DFT results

formula, space group, system, functional, result
PtNiGeSi (100), "Pmn21, #31", slab thickness = 3.5 Å, PBEsol, N(E) within ~0.2 eV of EF 0.634 states/eV per atom
Zr2As3PS12, Pm, -, PBE, electron effective mass 0.84 m_e